Calculated properties

Task: estimate the BEEF-vdW against the same mixture relaxed again result for ordered NiTe0.5S0.5 in C2/m (compare: mixture).
Answer: ΔE vs. competing-phase mixture (BEEF-vdW) -10 meV/atom

Task: estimate the BEEF-vdW against the same mixture relaxed again result for LiMn2Pd3 in Pmma (compare: mixture).
Answer: ΔE vs. competing-phase mixture (BEEF-vdW) -2 meV/atom

Task: estimate the BEEF-vdW against the same mixture relaxed again result for Sr3CoNbN4 in P21/c (compare: mixture).
Answer: ΔE vs. competing-phase mixture (BEEF-vdW) 45 meV/atom

Task: estimate the BEEF-vdW against the same mixture relaxed again result for Cu2AgAsO4 in C2/c (compare: mixture) (remark: relaxed again to an a axis 11% longer than its try's).
Answer: ΔE vs. competing-phase mixture (BEEF-vdW) -18 meV/atom

Task: estimate the BEEF-vdW against the same mixture relaxed again result for HfZr3C2 in R-3m (compare: mixture).
Answer: ΔE vs. competing-phase mixture (BEEF-vdW) 4 meV/atom

Task: estimate the BEEF-vdW against the same mixture relaxed again result for HfFeSi3 in C2221 (compare: mixture).
Answer: ΔE vs. competing-phase mixture (BEEF-vdW) 5 meV/atom